Calculated properties

Within r2SCAN+rVV10, CuLa2SbS5 in No. 62 is found to have a K_0 of 66 GPa.
In2PdIr in No. 123 was studied in r2SCAN+rVV10, where its K_0 equals 170 GPa.
WAl2SiON4 in No. 156 was studied in r2SCAN+rVV10, where its K_0 equals 142 GPa.
Within r2SCAN+rVV10, Na2SnBrCl3 in Imm2 is found to have a K_0 of 22 GPa.
Within r2SCAN+rVV10, AgAuSiSe3 in Cc is found to have a K_0 of 30 GPa.
VPtB5As2P4O26 in No. 3 was studied in DFT-r2SCAN, where its K_0 equals 52 GPa.
Within DFT-r2SCAN, Ga2Y4O9 in No. 14 is found to have a K_0 of 135 GPa.
Within DFT-r2SCAN, Bi3DyPbSi3O13 in No. 173 is found to have a K_0 of 82 GPa.
Lu3HfN4 in Pm-3m was studied in DFT-PBEsol, where its K_0 equals 213 GPa.
MoZrC2 in No. 166 was studied in DFT-PBEsol, where its K_0 equals 301 GPa.
Within DFT-r2SCAN, GeB3 in Imma is found to have a K_0 of 152 GPa.
Within DFT-r2SCAN, NbTa2Ti4Al3O20 in No. 8 is found to have a K_0 of 213 GPa.
Within DFT-r2SCAN, NbC in P63/mmc is found to have a K_0 of 305 GPa. Measurements on NbC (NaCl type, Fm-3m) find a bulk modulus of 311 GPa.
Within DFT-r2SCAN, YHo5N4 in No. 164 is found to have a K_0 of 106 GPa.
Within r2SCAN+rVV10, zinc antimonite (ZnSb2O4) in No. 14 is found to have a K_0 of 48 GPa.
Within DFT-r2SCAN, Al2Sc5LuLa8O24 in No. 2 is found to have a K_0 of 169 GPa.